First-principles data

Task: estimate the r2SCAN+rVV10 on rescaled r2SCAN geometries result for TiTaN2 (I41/amd).
Answer: formation energy -1.56 eV per atom